elementary step CH$_2$C(C)CC* → CHC(C)CC* + H* at the Al/Ru-terminated (110) surface of RuAl
functional: optB88-vdW//rev-vdW-DF2
remark: not checked against measurements
surface reaction energy ΔE, each adsorbate in its own cell: 0.75 eV

hydrogenated amorphous silicon carbide (SiC:H) with 42% H (modelled as Si40C44H60), reaction Si-Si + HBr → Si-Br + H-Si of one molecule with one Si-Si bond, at one 2.39 Å bond picked as typical, with the attacked Si bonded to 1 H, 2 C and 1 Si, and the leaving Si to 2 C and 2 Si at angles of 95°, 115° and 130° to the bond
functional: rev-vdW-DF2 on r2SCAN+rVV10 geometries
remark: the same calculation in r2SCAN+rVV10 missed its lab check on reaction energies; the glass is a bond-switching model
reaction energy ΔE referenced to the isolated molecule and the bare glass, negative if favorable: 1.23 eV

the reaction MoO2Br2* + Si* → MoO2Br* + SiBr* on Si-terminated Mo3Si(110) precovered with 17.7 Si per nm², 1.35 nm² cell
functional: optB88-vdW//rev-vdW-DF2
remark: this method puts whole depositions too far uphill; the surface itself rearranges; an adsorbed state may be short-lived; the search may have missed a lower arrangement of the layer
surface reaction energy ΔE, each adsorbate in its own cell: -0.59 eV

the reaction AlCl3* → AlCl2* + Cl* on Ir(111) precovered with 4.8 AlCl per nm², 1.03 nm² cell
functional: RPBE//rev-vdW-DF2
remark: this method puts whole depositions too far uphill; an adsorbed state may be short-lived
surface reaction energy ΔE, each adsorbate in its own cell: 0.09 eV

a-La$_2$Hf$_2$O$_7$, reaction Hf-O + NH3 → Hf-NH2 + H-O of one molecule with one Hf-O bond, at one 2.03 Å bond picked for a low transition state, with the attacked Hf bonded to 6 O, and the leaving O to 1 Hf and 3 La at angles of 87°, 95° and 96° to the bond
functional: r2SCAN on r2SCAN+rVV10 geometries
remark: the same calculation in r2SCAN+rVV10 missed its lab check on reaction energies; a learned potential made the glass; other bonds change too; the search is unsure in glasses with a metal; the attacked bond doesn't fully break
reaction energy ΔE referenced to the isolated molecule and the bare glass, negative if favorable: 0.66 eV

the reaction Mo(NH)I2* → Mo(HI)NI* on Mo/N-terminated β-Mo2N(001)
functional: RPBE//rev-vdW-DF2
remark: this method puts whole depositions too far uphill; the program warned about an electronic state
surface reaction energy ΔE, each adsorbate in its own cell: 2.34 eV

reaction Al(CH3CH(CH2)CH3)2(Cp)* → Al(CH3CH(CH2)CH3)(Cp)* + CH3CH(CH2)CH3* on Al-terminated D023-ZrAl3(110)
functional: RPBE//rev-vdW-DF2
remark: this method puts whole depositions too far uphill
surface reaction energy ΔE, each adsorbate in its own cell: -0.82 eV

reaction SiH2Cl2* → SiH2Cl* + Cl* on Si-terminated IrSi(011) (axes b < a < c) precovered with 8.9 Cl per nm², 1.57 nm² cell
functional: RPBE//rev-vdW-DF2
remark: not checked against measurements; the layer rearranges into a higher form than its reference, and a lower one may exist
surface reaction energy ΔE, each adsorbate in its own cell: 1.56 eV

the reaction CH3CHCH2* → CH2CHCH2* + H* on Ni-terminated δ-Ni2Si(100) (axes b < a < c) precovered with 13.4 Si per nm², 1.05 nm² cell
functional: rev-vdW-DF2
remark: not checked against measurements; the surface itself rearranges
surface reaction energy ΔE, each adsorbate in its own cell: -0.05 eV

α-cristobalite SiO$_2$(101) surface with a single-silanol density of 4.9 nm⁻², reaction O-Sb(OEt)2* + O → O-Sb(OEt)(OCHMe)* + OH (hydrogen abstraction by a radical; following O-H* + Sb(OEt)3 → O-Sb(OEt)2* + EtOH; the grafted Sb is bonded to one O of the surface), 1.63 nm² cell
functional: r2SCAN+rVV10
remark: not checked against measurements
reaction energy with both reactants and products at infinite separation: -0.55 eV

the reaction SiHI* → SiH* + I* on Si/Ti-terminated Ti5Si3(0001)
functional: r2SCAN+rVV10//rev-vdW-DF2
remark: not checked against measurements; run without spin, with rev-vdW-DF2's change with spin added; the program warned about an electronic state
surface reaction energy ΔE, each adsorbate in its own cell: -1.12 eV

SiClN(CH$_3$)$_2$(ads) → SiN(CH$_3$)$_2$(ads) + Cl(ads) on NiSi(010) (Ni/Si termination, b < a < c)
functional: r2SCAN+rVV10//rev-vdW-DF2
remark: not checked against measurements
surface reaction energy ΔE, each adsorbate in its own cell: 0.07 eV

AlCl3* + CuI* → AlCl3I* + Cu* over Al/Cu-terminated η2-CuAl(001), axes labelled so that b < c < a
functional: r2SCAN+rVV10//rev-vdW-DF2
remark: this method puts whole depositions too far uphill
surface reaction energy ΔE, each adsorbate in its own cell: 0.90 eV

CH$_3$CH$_2$I* → C$_2$H$_5$* + I* on Ru(0001) precovered with 1.3 dmbd nm⁻², 1.59 nm² cell, dmbd: 2,3-dimethylbutadiene
functional: rev-vdW-DF2
remark: not checked against measurements
surface reaction energy ΔE, each adsorbate in its own cell: -1.50 eV

amorphous MgSiO3, reaction Mg-O + NH3 → Mg-NH2 + H-O of one molecule with one Mg-O bond, at one 1.88 Å bond picked for a low product, with the attacked Mg bonded to 4 O, and the leaving O to 1 Si and 2 Mg at angles of 118° and 119° to the bond
functional: rev-vdW-DF2 on r2SCAN+rVV10 geometries
remark: the same calculation in r2SCAN+rVV10 missed its lab check on reaction energies; a learned potential made the glass; other bonds change too; the search is unsure in glasses with a metal; the attacked bond doesn't fully break
reaction energy ΔE referenced to the isolated molecule and the bare glass, negative if favorable: -0.48 eV

SiI-elimination step cyclo[CH(SiI)CHCHCHCH]* → (Cp)* + SiI* on a Si/Ti-terminated C54-TiSi$_2$(131) slab (cell axes ordered a < b < c)
functional: optB88-vdW//rev-vdW-DF2
remark: not checked against measurements
surface reaction energy ΔE, each adsorbate in its own cell: -1.41 eV